Calculated properties

Mg4GeSiO8 in P3m1, +0.8% uniaxial strain along [0001] / PET-MAD-S 1.6 (machine-learned potential) / strain energy 0.662 meV/atom / σ_uniaxial (tensile > 0) 2.479 GPa
CoAl7 in P2/m, +3% biaxial strain in the (001) plane / PET-OMAD-S (machine-learned potential) / strain energy 12.19 meV/atom / average in-plane stress (σxx + σyy)/2 (tensile > 0) 4.015 GPa